W3MoGeSi7 (space group Imm2), neutral Ge-on-Si antisite (site 2 of 5), 36-atom cell, from the pure elements | r²SCAN | formation energy: 0.8 eV
Ir3Ni (space group P-6m2) | r2SCAN+SOC | density of states within about 0.2 eV of the Fermi level: 1.306 states/eV per atom | mean Fermi velocity: 3.331 10⁵ m/s
Ti2Sn (space group Cmcm), (001) face, 6.6-Å-thick slab | HSE | density of states within about 0.2 eV of the Fermi level: 1.001 states/eV per atom
Ir4Sb4Te3S (space group R3) | r²SCAN | volume: 22 Å³ per atom
TaRuP (space group Pnma), neutral Ta vacancy (VTa), simulation box of 24 atoms | r²SCAN | mean outward shift of the defect site's first shell of neighbours: -0.008 Å | largest shift of a host atom: 0.091 Å
Tl2HfCl4IBr (space group Cm) | r²SCAN | volume: 32 Å³ per atom
Ba5Ga2Sb (space group Fmmm), neutral Sb vacancy (VSb), simulation box of 32 atoms | r²SCAN | mean outward shift of the defect site's first shell of neighbours: 0.051 Å | largest shift of a host atom: 0.251 Å
Li2InAlSe4 (space group I-42m), neutral In-on-Al antisite (InAl), pure-element reservoirs, 40-atom supercell | r2SCAN+D3(BJ) (remark: doubtful: it includes the strain energy of another functional's geometry) | formation energy: 0.8 eV
BaAgBi (space group P4/nmm), (100) face, 10.0-Å-thick slab | r²SCAN | ionization potential: 3.1 eV
Al2C (space group P-3m1) | r²SCAN | lattice constant a: 3.075 Å | lattice constant c: 4.486 Å | density: 2.983 g/cm³ | mean distance to the nearest neighbour: 2.056 Å | shortest distance between two atoms: 2.056 Å
PdRhNi2AsP (space group P4mm) | r2SCAN-L | density of states within about 0.4 eV of the Fermi level: 0.501 states/eV per atom
NiPtTe10 (space group C2/m) | HSE | theoretical band gap: 0.0 eV
Ca3Au2AgIn3 (space group P31m), neutral Au-on-In antisite (AuIn), simulation box of 27 atoms | HSE | density of states within about 0.4 eV of the Fermi level: 0.413 states/eV per atom
VMo4 (space group C2/m) | PET-OMat-S (machine-learned potential) | formation energy: -0.1 eV per atom
SrMg2In9 (space group P4/mmm), neutral Mg-on-In antisite (site 4 of 4), 24-atom cell, from the pure elements | HSE (remark: doubtful: it includes the strain energy of another functional's geometry) | formation energy: -0.1 eV
ErAgW2O8 (space group C2/m), neutral O vacancy (VO) (site 1 of 5), simulation box of 24 atoms | r²SCAN | net spin moment of the cell: 6 μB | largest spin moment on one atom: 2.918 μB
Au6AgIn3 (space group P21/m), (100) face, 8.2-Å-thick slab | GGA-PBEsol | density of states within about 0.2 eV of the Fermi level: 0.291 states/eV per atom
LaY5Sb6 (space group C2/m) | PET-MAD-S 1.6 (machine-learned potential) | shear modulus (Hill average): 32.16 GPa | Young's modulus (Hill average): 80.97 GPa | Poisson's ratio (Hill average): 0.259 | longitudinal speed of sound in a polycrystal: 4.087 km/s | transverse speed of sound in a polycrystal: 2.331 km/s | elastic Debye temperature: 246.3 K
Zn2Ge2Sb3As (space group C2) | GGA-PBEsol | density: 5.584 g/cm³ | mean distance to the nearest neighbour: 2.516 Å | lattice constant a: 13.26 Å | lattice constant b: 5.998 Å | lattice constant c: 5.979 Å | β of the conventional cell: 116.3 °
Cd3Hg2Se2Te3 (space group Cm) | SCAN+rVV10 (remark: doubtful: it includes the strain energy of another functional's geometry) | formation energy: -0.3 eV per atom
HfTi4N5 (space group I4/mmm), Zr dopant on a Hf site (ZrHf), site fraction 1/5 | HSE | substitution energy: 0.0 eV
La7Bi2SbN2 (space group I4/mmm), As substituting for Bi, 1 in 4 | optB88-vdW | density of states within about 0.4 eV of the Fermi level: 0.816 states/eV per atom
hafnium dioxide (HfO2) (space group P42/nmc), (101) face, 8.8-Å-thick slab | HISS+SOC | theoretical band gap: 6.8 eV [experimental value: bulk HfO2 (monoclinic, P21/c): band gap = 6.0 eV (approximate)]
Au4AgSn, slab cut parallel to the (010) plane, slab thickness of about 13 Å, indexed in the ordered cell, Au atoms nearest the surface replaced with In | sX-LDA | theoretical band gap: 0.0 eV